Calculated properties

* clean, 2×1-reconstructed (001) face of silicon, band of the bend of GeH bonded to three Si (2 modes per cell) at the reacting site after the step AsH3(g) → AsH2* + H* (at neighbouring atoms of two dimers in one row (bare Ge and bare Ge)), 2.4 nm² cell: rev-vdW-DF2 (remark: not checked against measurements; the product may have lower forms) IR band intensity per simulation cell (electric field along the surface normal) 0.0 km/mol